HSE predicts that a neutral vacant O site (Va<sub>O</sub>) (next to 1 Ti) in tetragonal FeK<sub>2</sub>O<sub>6</sub>Ti (space group P4mm, no. 99) (40-atom cell) has a N(E) within ~0.4 eV of E<sub>F</sub> of 0.112 states/eV per atom, an electron spin polarization in an energy window around E<sub>F</sub> of 46.35 %, a net magnetic moment of the simulation cell (spin only) of 11.12 μ_B and a largest local magnetic moment (spin contribution) of 3.678 μ_B.